Calculated properties

Compound & Theory & Remark & E_ads (vs. isolated atom, negative = bound) [eV] \\
\hline
single Co adatom on the Cu_0.75Cr_0.25 top layer of Cu(100) & r2SCAN+rVV10 & this method missed its lab check on metal adatoms; the added element's arrangement is assumed & -3.487 \\